Computed values

the (0001) Cu8Ag surface (R-3, rhombohedral) (6.3 Å thick film) was studied in PET-OMAD-S (machine-learned potential), where its surface energy equals 1.7 J/m2.
the (10-10) ZnV2N surface (P63/mmc, hexagonal) (9.9 Å thick film) was studied in r2SCAN, where its surface energy equals 2.6 J/m2.
the (100) Zn2MgS2Se surface (Imm2, orthorhombic) (11.7 Å thick film) was studied in LDA (remark: doubtful: it includes the strain energy of another functional's geometry), where its surface energy equals 0.6 J/m2.
Within HISS, the (100) Ag2Au2La surface (I4/mmm, tetragonal) (6.0 Å thick film) (remark: doubtful: it includes the strain energy of another functional's geometry) is found to have a surface energy of 1.0 J/m2.
Within r2SCAN, the (110) surface of Nb5Se4 (I4/m) (20.9 Å film) is found to have a surface energy of 0.6 J/m2.
Within HSE06, the (010) surface of Mo3Ag (Cmmm) (8.7 Å film) (remark: doubtful: it includes the strain energy of another functional's geometry) is found to have a surface energy of 2.2 J/m2.
Within r2SCAN, the (100) Ni2SrSi2N surface (I4/mmm, tetragonal) (7.6 Å thick film) is found to have a surface energy of 1.5 J/m2.
Within PET-OMAD-S (machine-learned potential), the (100) InAu2 surface (Cmc21, orthorhombic) (6.6 Å thick film) (remark: doubtful: the cells may differ in a second way, such as a distortion that only some of them made, so their differences needn't come from the stated change) is found to have a surface energy of 1.0 J/m2.
Within LDA, the (11-20) Cu2BaSi surface (P63/mmc, hexagonal) (10.3 Å thick film) (remark: doubtful: it includes the strain energy of another functional's geometry) is found to have a surface energy of 1.3 J/m2.
the (101) PdW4Ta5 surface (P4/mmm, tetragonal) (12.7 Å thick film) was studied in PET-MAD-S 1.6 (machine-learned potential), where its surface energy equals 3.3 J/m2.
the (10-10) BiAgCa surface (P63mc, hexagonal) (12.5 Å thick film) was studied in LDA (remark: doubtful: it includes the strain energy of another functional's geometry), where its surface energy equals 1.0 J/m2.
The (010) surface of W2Mo (Cmcm) (13.3 Å film) was studied in r2SCAN+rVV10 (remark: doubtful: it includes the strain energy of another functional's geometry), where its surface energy equals 3.6 J/m2.
the (101) AuRh2Hf2 surface (P4/mbm, tetragonal) (10.3 Å thick film) was studied in BEEF-vdW (remark: doubtful: it includes the strain energy of another functional's geometry), where its surface energy equals 1.8 J/m2.
Within LDA, the (010) surface of AuAsTe (Cm) (8.0 Å film) (remark: doubtful: it includes the strain energy of another functional's geometry) is found to have a surface energy of 0.9 J/m2.
the (101) TcCs2Br4I2 surface (I4/mmm, tetragonal) (12.4 Å thick film) was studied in r2SCAN+SOC (remark: doubtful: it includes the strain energy of another functional's geometry), where its surface energy equals 0.1 J/m2.
Within MACE-MPA-0 (machine-learned potential), the (001) WTa2C3 surface (I4/mmm, tetragonal) (13.2 Å thick film) is found to have a surface energy of 1.9 J/m2.
the (001) PtSrH4 surface (Immm, orthorhombic) (3.5 Å thick film) was studied in HSE06, where its surface energy equals 0.3 J/m2.
the (0001) SnAg6Mg8 surface (R-3, rhombohedral) (11.2 Å thick film) was studied in optPBE-vdW (remark: doubtful: it includes the strain energy of another functional's geometry), where its surface energy equals 0.8 J/m2.
the (110) NbVO4 surface (C2/c, monoclinic) (8.8 Å thick film) was studied in SevenNet-0 (machine-learned potential), where its surface energy equals 1.0 J/m2.
the (110) CoKRb2H6 surface (Fm-3m, cubic) (11.7 Å thick film) was studied in PBEsol, where its surface energy equals 0.4 J/m2.
Within EAM (force field), the (100) Ag7Au3 surface (C2/m, monoclinic) (14.4 Å thick film) is found to have a surface energy of 1.2 J/m2.
Within r2SCAN, the (110) Zn2Pt2Ti surface (C2/m, monoclinic) (9.8 Å thick film) is found to have a surface energy of 2.1 J/m2.
the (001) Y6Mg2C surface (C2/m, monoclinic) (11.4 Å thick film) was studied in PET-MAD-S 1.6 (machine-learned potential) (remark: doubtful), where its surface energy equals 0.9 J/m2.
Within r2SCAN+rVV10, the (11-20) Zn3Mg2S4Te surface (R3m, rhombohedral) (5.9 Å thick film) (remark: doubtful: it includes the strain energy of another functional's geometry) is found to have a surface energy of 0.5 J/m2.
The (11-20) surface of W2MoN3 (P-6m2) (7.1 Å film) was studied in PET-MAD-S 1.6 (machine-learned potential), where its surface energy equals 2.1 J/m2.
Within HSE06, the (010) In4BaSb2 surface (C2/m, monoclinic) (5.1 Å thick film) (remark: doubtful: it includes the strain energy of another functional's geometry) is found to have a surface energy of 0.4 J/m2.
The (110) surface of Hf4C3N (P4/mmm) (9.2 Å film) was studied in PBEsol, where its surface energy equals 1.9 J/m2.
The (11-20) surface of SrZrPI (R3m) (8.1 Å film) was studied in HSE06 (remark: doubtful: it includes the strain energy of another functional's geometry), where its surface energy equals 0.6 J/m2.
the (001) Sn2BaTe3 surface (C2/c, monoclinic) (8.7 Å thick film) was studied in PET-OMat-S (machine-learned potential), where its surface energy equals 0.2 J/m2.
the (10-10) AlPd2Sr surface (R-3m, rhombohedral) (10.0 Å thick film) was studied in PET-OMat-S (machine-learned potential), where its surface energy equals 1.0 J/m2.
Within r2SCAN, the (001) surface of Mo (Pm-3n) (5.6 Å film) is found to have a surface energy of 3.1 J/m2. When Mo (phase not stated) is measured, the mean surface energy is 2.63 J/m² (at melting point, in vacuum, zero creep).
the (100) UBaTe4 surface (C2/m, monoclinic) (6.1 Å thick film) was studied in r2SCAN (remark: doubtful: it includes the strain energy of another functional's geometry), where its surface energy equals 0.3 J/m2.